DFT results

A C atom (in C2H5O; bonded to 3 H and C) of reacted EtOH (split into C2H5O (on Si) and H (on C)) on bare 4H-SiC(112̄0) (at a coverage of 0.93/nm²) was studied in PBEsol ΔSCF on r2SCAN+rVV10 geometries (remark: other products may be lower), where its binding energy E_b of the carbon 1s level with respect to the vacuum level of the surface without adsorbates (calibrated to one measured line) equals 289.86 eV and its C 1s binding energy shift relative to the substrate peak equals 1.76 eV.
A C atom (bonded to 3 H and Si; one of 3 alike) of intact adsorbed SiMe3Cl on bare Cu₂O(111) surface (at a coverage of 0.81/nm²) was studied in PBEsol ΔSCF on r2SCAN+rVV10 geometries (remark: its lab check passed, but had no case like this; another termination may be more stable; the surface is metastable, as it has a lower form; includes a rearrangement of the slab; at best metastable, as a reacted form is lower), where its binding energy E_b of the carbon 1s level with respect to the vacuum level of the surface without adsorbates (calibrated to one measured line) equals 289.77 eV.
A C atom (in C2H5; bonded to 2 H and C, and to Si of the surface) of reacted AlEt3 (split into C4H10AlF (with F from the slab, on F) and C2H5 (on Si)) on fluorine-passivated Si(100)-2×1 surface with a single F on every dimer atom (at a coverage of 0.85/nm²) was studied in r2SCAN ΔSCF on r2SCAN+rVV10 geometries (remark: its lab check passed, but had no case like this; other products may be lower), where its binding energy E_b of the carbon 1s level with respect to the vacuum level of the surface without adsorbates (calibrated to one measured line) equals 289.90 eV.
Within RPBE ΔSCF on r2SCAN+rVV10 geometries, a C atom (in C11H10Co2O5; bonded to 2 C and 2 Co) of the adsorbed product of the step CCTBA → CO* + C11H10Co2O5* (CCTBA dissociates at its Co-C bond) on bare TiN(100) (coverage 0.86 per nm²) (remark: its lab check passed, but had no case like this; the product may have lower forms; a charge-transfer final state, so the main line may lie higher) is found to have a C 1s binding energy (referenced to the Fermi level, calibrated to one measured line) of 284.33 eV.
A C atom (bonded to 3 H and C; one of 2 alike) of intact adsorbed AlMe2(OiPr) on TaN(100) (cubic, clean, distorted) (at a coverage of 0.65/nm²) was studied in PBEsol ΔSCF on r2SCAN+rVV10 geometries (remark: its lab check passed, but had no case like this; the thin slab distorts; the surface is metastable, as it has a lower form; the slab is probably too thin, so it may be 0.4 eV off; the hole is probably overscreened in this small cell), where its C 1s binding energy (referenced to the Fermi level, calibrated to one measured line) equals 285.74 eV.
Within r2SCAN ΔSCF on r2SCAN+rVV10 geometries, a C atom (in C2H5; bonded to 3 H and C, and to Co of the surface) of the adsorbed product of the step ZnEt2 → ZnEt* + Et* on bare Co(0001) (coverage 1.19 per nm²) (remark: its lab check passed, but had no case like this; the product may have lower forms) is found to have a C 1s binding energy (referenced to the Fermi level, calibrated to one measured line) of 284.61 eV.
A C atom (in CH3; bonded to 3 H, and to 3 W of the surface) of the adsorbed product of the step AlMe3 → AlMe2* + Me* on (110) surface of tungsten with a 2×1 superstructure of oxygen in threefold hollows at half-monolayer coverage (at a coverage of 0.88/nm²) was studied in RPBE ΔSCF on r2SCAN+rVV10 geometries (remark: its lab check passed, but had no case like this; the product may have lower forms), where its C 1s binding energy (referenced to the Fermi level, calibrated to one measured line) equals 283.98 eV.
Within PBEsol ΔSCF on r2SCAN+rVV10 geometries, a C atom (bonded to O and 2 C; one of 2 alike) of intact adsorbed 2,2,6,6-tetramethyl-3,5-heptanedione (enol) on amorphous Al₂O₃ surface with OH at an areal density of 7.2 nm⁻² (at a coverage of 0.45/nm²) (remark: its lab check passed, but had no case like this; one small patch, and a learned potential made the glass; the surface is metastable, as it has a lower form; less sure, as electrons probably drifted into a level that the hole pulls down) is found to have a binding energy E_b of the carbon 1s level with respect to the vacuum level of the surface without adsorbates (calibrated to one measured line) of 292.54 eV.
Within HSE06 ΔSCF on r2SCAN+rVV10 geometries, a C atom (in C2H5Ga; bonded to 3 H and C) of reacted GaEt3 (split into C2H5Ga (on N) and 2 × C2H5 (on Si)) on clean (0001) surface of β-Si₃N₄ (at a coverage of 0.67/nm²) (remark: its lab check passed, but had no case like this; the surface is metastable, as it has a lower form; other products may be lower) is found to have a binding energy E_b of the carbon 1s level with respect to the vacuum level of the surface without adsorbates (calibrated to one measured line) of 291.33 eV.
A C atom (bonded to 3 H and C; one of 2 alike) of intact adsorbed iPrOH on bare InP(110) surface (at a coverage of 0.68/nm²) was studied in r2SCAN ΔSCF on r2SCAN+rVV10 geometries (remark: its lab check passed, but had no case like this), where its binding energy E_b of the carbon 1s level with respect to the vacuum level of the surface without adsorbates (calibrated to one measured line) equals 290.00 eV.
A C atom (bonded to H and 2 C; one of 4 alike) of intact adsorbed benzotriazole on bare Ge(100) p(2×2) surface with tilted dimers (at a coverage of 0.78/nm²) was studied in PBEsol ΔSCF on r2SCAN+rVV10 geometries (remark: its lab check passed, but had no case like this; less sure, as electrons probably drifted into a level that the hole pulls down), where its binding energy E_b of the carbon 1s level with respect to the vacuum level of the surface without adsorbates (calibrated to one measured line) equals 290.41 eV.
A C atom (in C5CrO5; bonded to O and Cr; C-O 1.15 Å, C-Cr 1.89 Å; one of 4 alike) of the adsorbed product of the step Cr(CO)6 → Cr(CO)5* + CO on silanol-terminated SiO₂ (α-cristobalite, (101) face) with 4.9 single ≡Si–OH sites per nm² (at a coverage of 0.61/nm²) was studied in r2SCAN ΔSCF on r2SCAN+rVV10 geometries (remark: its lab check passed, but had no case like this; the product may have lower forms; less sure, as electrons probably drifted into a level that the hole pulls down), where its binding energy E_b of the carbon 1s level with respect to the vacuum level of the surface without adsorbates (calibrated to one measured line) equals 292.36 eV.